Simulation summary

zirconium (Zr) (No. 194), Zn impurity
functional: RPBE on r²SCAN geometries
remark: the same calculation in r2SCAN missed its lab check on differences between solutes
equilibrium activation energy of diffusion by vacancies, from its most stable site: 2.78 eV